Simulation summary

LC-ωPBE run on AsGaIn≡As• centre near the interface of Al2O3 on As-terminated In0.5Ga0.5As(001), 1.4 Å into the In0.5Ga0.5As from interface 2, the lower As-terminated (001) face of In0.5Ga0.5As against Al2O3, total charge 0, reaction: among the atoms of As• + H2S, a step that forms As-S (remark: one path at one site in one model; the start was held apart, and is no minimum; not checked against measurements) finished: reaction energy = -0.18 eV